First-principles data

GGA-PBEsol run on orthorhombic AuCuSb in No. 25, (010) surface, thickness t = 6.3 Å finished: WF = 4.74 eV
LDA run on rhombohedral Ba2PCl in No. 166, (11-20) surface, thickness t = 11.4 Å finished: E_vac − E_CBM = 2.56 eV
MACE-MPA-0 (machine-learned potential) run on rhombohedral Ag2NbAsO6 in No. 155 (remark: doubtful: it relaxed to a cell whose proportions differ from the given one's by over 8%) finished: volume per atom = 15.7 Å³/atom
SevenNet-l3i5 (machine-learned potential) run on InAlGa2AsPSb2 in Cm finished: Hill shear modulus = 24.69 GPa, VRH Young's modulus = 63.85 GPa, maximum zone-centre vibrational frequency of the computational cell = 344.9 cm-1, mixing enthalpy with respect to Cm InGa3AsPSb2 and Cm InAl3AsPSb2 = -9.262 meV/atom
HSE06+D3(BJ) run on trigonal Ga2InN3 in No. 164 finished: calculated minimum vertical band gap = 2.624 eV
r2SCAN+D3(BJ)-ATM run on 3R-tungsten disulfide in No. 160, 2D sheet, layer count 1 finished: E_vac − E_CBM = 3.97 eV
GGA-PBEsol run on α-aluminum fluoride, nickel substituting for aluminum (NiAl), sublattice concentration 1/8 finished: cell spin magnetic moment = 1 Bohr magnetons, maximum local spin moment = 0.804 Bohr magnetons
PET-OMat-S (machine-learned potential) run on monoclinic Ta3Nb3C2N4 in No. 8 finished: Hill shear modulus = 159.8 GPa, VRH Young's modulus = 403.8 GPa, maximum zone-centre vibrational frequency of the computational cell = 715.1 cm-1, mixing enthalpy with respect to Amm2 Ta3CN2 and Amm2 Nb3CN2 = -0.458 meV/atom, νH = 0.263, polycrystalline longitudinal sound velocity = 6.872 km/s
GGA-PBE run on TlAlPAs in Pm, (010) surface, 10.4 Å film finished: E_vac − E_CBM = 4.30 eV
LDA run on HfZrO4 in P-4m2, neutral Zr vacancy, under -0.75% of biaxial strain in the (001) plane, 24-atom cell finished: mean outward relaxation of the nearest neighbours around the defect = 0.093 Å, maximum displacement of a host atom from its unrelaxed position = 0.258 Å
rev-vdW-DF2 run on TiSeTe in P3m1, sheet, 3 layers finished: energy of cleavage = 0.39 J/m2
GGA-PBE run on In4P2AsSb in Pmm2 finished: E_form = -0.18 eV atom⁻¹
revPBE run on B33 ZrNi in Cmcm, (001) surface, 12.2 Å film (remark: doubtful: it includes the strain energy of another functional's geometry) finished: specific surface energy = 1.99 J/m2
GGA-PBE run on hexagonal SrPtAs in No. 194 finished: density of electronic states g(E) within roughly 0.4 eV on either side of the Fermi level = 0.548 states/eV per atom
SevenNet-l3i5 (machine-learned potential) run on SnPbGeSiO8 in P2 finished: E_form = -1.52 eV atom⁻¹
SevenNet-0 (machine-learned potential) run on orthorhombic BaSi2 in Pnma, N substituting for Si (site 3 of 3), 1 in 16 finished: ΔE_sub = 0.18 eV